V2TeSe3 (P-3m1) by rVV10 -> formation energy -0.54 eV/atom
In6P5As (Pmm2) by LAK (remark: doubtful: it includes the strain energy of another functional's geometry) -> formation energy -0.46 eV/atom
CuRuNbTa (P2/m) by MACE-MPA-0 (machine-learned potential) -> formation energy -0.07 eV/atom
spinel MgSc2Se4 (Fd-3m) by TM (remark: doubtful: it includes the strain energy of another functional's geometry) -> formation energy -1.62 eV/atom